Calculated properties

A Si(Al)-O(N) pair in AlN (aluminium nitride) (charge -1, spin 1/2, about Cs symmetry, nucleus: Al with 4 N at 1.87 to 1.91 Å, 5.13 Å from the atom with the most spin, mean of 2 alike) was studied in r²SCAN on HSE06 geometries, where its quadrupole coupling eQVzz/h of ²⁷Al equals 3.19 MHz and its net spin on the atom (in its Voronoi cell) equals 0.006 electrons. Within DD-PBE0 on HSE06 geometries, the point defect Os(Al) in corundum (aluminium oxide) (charge +2, spin 3/2, about C3 symmetry, nucleus: Al with 6 O at 1.84 to 1.98 Å, 3.52 Å from the atom with the most spin, mean of 3 alike) (remark: the sign means little, as η is near 1) is found to have a quadrupole coupling eQVzz/h of ²⁷Al of 2.57 MHz.